DFT results

transition-state theory on ωB97M-V//r2SCAN+rVV10 predicts that the reaction HfCl4 → HfCl3* + Cl* at a full inhibitor layer of aniline (bound by aniline → aniline*; 3.3 per nm²) on amorphous HfO2 bearing 6.7 fluorine atoms per square nanometer (1.19 nm² cell, gas at 10 Pa) (remark: not checked against measurements; a surface atom is drawn up, over an unknown barrier; from a constrained structure, not a true saddle; one patch of a glass that a learned potential made; the product can fall back, so it assumes a further step that takes 1 s; the slab has a lower form; the true top may be higher; with estimated vibrations) has a log10 of the net rate per site in s⁻¹, ignoring competing reactions (150 °C) of -5.0, a log10 of the net rate per site in s⁻¹, ignoring competing reactions (250 °C) of -6.7 and a log10 of the net rate per site in s⁻¹, ignoring competing reactions (350 °C) of -7.8.